First-principles data

| Crystal | Space group | Method | Result |
|---|---|---|---|
| V-phase Al5Cu6Mg2 | - | r2SCAN meta-GGA | nearest-neighbour bond length d(Cu–Al) 2.44 Å; nearest-neighbour bond length d(Mg–Cu) 2.81 Å |
| RbTlGe2Br6 | C2/c | r²SCAN+rVV10 | Rb 4p orbital occupancy per atom 6.0; Rb 4p-band center vs. VBM (occupied states) -9.70 eV; Tl 6s orbital occupancy per atom 2.0; Tl 6s-band center vs. VBM (occupied states) -3.61 eV; Tl 6p orbital occupancy per atom 0.8; Ge 4s orbital occupancy per atom 1.8 |
| ordered Sn3PSe1.5S0.5 | C2/m, monoclinic | r²SCAN+rVV10 | volume per atom 24.2 A^3/atom |
| Bi3CuZr5 | P63/mcm, hexagonal | r2SCAN meta-GGA | interband ε_2 averaged over 800–2500 nm 33 |
| CdTiGeO5 | C2/c | r2SCAN meta-GGA | average Bader volume of Cd 14.7 Å^3; average Bader volume of Ti 6.8 Å^3; average Bader volume of Ge 7.7 Å^3; average Bader volume of O 13.3 Å^3 |
| B3F12Pu | P63/m, hexagonal | HSE06 hybrid DFT | theoretical electronic band gap 3.71 eV |
| Cl8Cu2LiU | P-1, triclinic | r²SCAN+U | effective density of states at the valence band edge at 300 K 2e+20 cm⁻³; energy separation to the next valence band of the same spin 0.06 eV; depth of the opposite-spin valence-band top below the VBM 0.32 eV |
| AuMg4Pd2Rh | R-3m, rhombohedral | r2SCAN meta-GGA | nearest-neighbour bond length d(Mg–Rh) 2.67 Å; nearest-neighbour bond length d(Mg–Pd) 2.69 Å; nearest-neighbour bond length d(Mg–Au) 2.76 Å |
| Hf2SnZn2 | Cmmm, orthorhombic | r2SCAN meta-GGA | bulk modulus 120 GPa |
| CoMgSn4 | I4/mcm, tetragonal | r2SCAN meta-GGA | volume per atom 21.7 A^3/atom |
| BCaO5W | C2/c, monoclinic | r²SCAN+U | EFG tensor eigenvalue V_zz for B 0.23 ×10²¹ V/m²; EFG asymmetry (B) 0.80; abs(C_Q) for B 0.229 MHz; frequency of the uppermost B NQR line 0.126 MHz |
| KO5TeV | P21/c, monoclinic | r2SCAN meta-GGA | average Bader volume of K 18.4 Å^3; average Bader volume of V 7.7 Å^3; average Bader volume of Te 16.7 Å^3; average Bader volume of O 16.1 Å^3 |
| ordered Mg0.5Zn0.5Se | I-42d, tetragonal | r²SCAN+rVV10 | Zn 3d orbital occupancy per atom 10; Zn 3d-band center vs. VBM (occupied states) -5.97 eV; Se 4p orbital occupancy per atom 5.3; Se 4p-band center vs. VBM (occupied states) -1.89 eV |
| ordered ZrFeIrGa0.5Al0.5 | P-4m2, tetragonal | r2SCAN meta-GGA | nearest-neighbour bond length d(Ir–Al) 2.69 Å; nearest-neighbour bond length d(Zr–Ir) 2.69 Å; nearest-neighbour bond length d(Zr–Fe) 2.71 Å; nearest-neighbour bond length d(Fe–Ga) 2.72 Å |
| LiNbO6Sr3 | R-3c, rhombohedral | r2SCAN meta-GGA | in-plane electron effective mass m*_ab 2.1 m₀; electron effective mass m_e* along the c direction 1.0 m₀ |
| Cd2Cs3F9K | P-3m1, trigonal | HSE06 hybrid DFT | theoretical energy gap for one spin direction 6.88 eV |
| Al4Ba2GaSi3 | P-4m2, tetragonal | r2SCAN meta-GGA | EFG tensor eigenvalue V_zz for Ba -0.96 ×10²¹ V/m²; EFG asymmetry (Ba) 0.80; abs(C_Q) for Ba 5.47 MHz; frequency of the uppermost Ba NQR line 3.01 MHz; EFG tensor eigenvalue V_zz for Ga -7.20 ×10²¹ V/m²; EFG asymmetry (Ga) 0.00 |
| K3AsS4 | Pnma | r²SCAN+SOC | hole-band spin splitting 0.00 meV; linear spin-splitting coefficient for holes 0.00 eV Å; spin splitting Δ_CB 0.00 meV; coefficient α of the linear-in-k spin splitting in the conduction band 0.00 eV Å |
| BaBiCaH | P4/nmm, tetragonal | r²SCAN+SOC | hole-band spin splitting 0.00 meV; linear spin-splitting coefficient for holes 0.00 eV Å; spin splitting Δ_CB 0.00 meV; coefficient α of the linear-in-k spin splitting in the conduction band 0.00 eV Å |
| CaCo2O12Si4 | C2, monoclinic | r²SCAN+U | nearest-neighbour bond length d(Si–O) 1.59 Å; nearest-neighbour bond length d(Co–O) 1.89 Å; nearest-neighbour bond length d(Ca–O) 2.36 Å |
| La2PdGa8 | P4/mmm | r2SCAN meta-GGA | real part of the relative permittivity at 633 nm -11; optical dielectric constant (imaginary part, 633 nm) 31 |
| GdScZn4 | P6/mmm, hexagonal | r2SCAN meta-GGA | spectral extent of optical hyperbolicity 0.00 eV; interband ε_2 averaged over 800–2500 nm 30 |
| PaPu2S6Tl2 | C2/m, monoclinic | r²SCAN+rVV10 | nearest-neighbour bond length d(Pa–S) 2.73 Å; nearest-neighbour bond length d(Pu–S) 2.79 Å; nearest-neighbour bond length d(Tl–S) 3.22 Å |
| IrO6PbPd | P-31c, trigonal | r2SCAN meta-GGA | in-plane electron effective mass m*_ab 10 m₀ |
| AgAlBaSn2 | I-4m2, tetragonal | r2SCAN meta-GGA | real part of the relative permittivity at 633 nm 4.4; optical dielectric constant (imaginary part, 633 nm) 24 |
| Mn6N2NiPd | P4/mmm, tetragonal | r2SCAN meta-GGA | interband ε_2 averaged over 800–2500 nm 27 |
| Li2O6PaW | P-1, triclinic | r2SCAN meta-GGA | elastic tensor component C24 21.6 GPa; elastic tensor component C25 8.2 GPa; elastic tensor component C26 2.5 GPa; elastic tensor component C34 9.6 GPa; elastic tensor component C35 -5.9 GPa; elastic tensor component C36 -0.8 GPa |
| F5GaGe | Immm, orthorhombic | r2SCAN meta-GGA | theoretical electronic band gap 3.63 eV |
| CaIr2Sb2 | P4/nmm, tetragonal | r2SCAN meta-GGA | density of states at the Fermi level with spin-orbit coupling 0.42 per eV per atom |
| Al5MgY6 | Cmmm, orthorhombic | r2SCAN meta-GGA | bare Drude plasma energy 2.98 eV; smallest principal value of unscreened ħω_p 2.71 eV; energy of the lowest plasmon mode 13.39 eV; plasmonic quality factor −ε_1/ε_2 at 633 nm 0.08; fraction of incident sunlight absorbed by an opaque specimen 43 %; daylight transmittance of a 10 nm film 18 % |
| GaHf2Zn3 | Pmm2, orthorhombic | r2SCAN meta-GGA | volume per atom 16.5 A^3/atom |
| Ba3Fe2O9Ti | P63mc, hexagonal | r²SCAN+U | nearest-neighbour bond length d(Ti–O) 1.88 Å; nearest-neighbour bond length d(Fe–O) 1.89 Å; nearest-neighbour bond length d(Ba–O) 2.76 Å |